PET-OMat-S (machine-learned potential) gives LaCrB4 (Cmmm) an energy of formation of -0.46 eV per atom. PBEsol predicts that ordered Sn₀.₅Ge₀.₅Te₂ (I4̄) has an energy of formation of 0.00 eV per atom.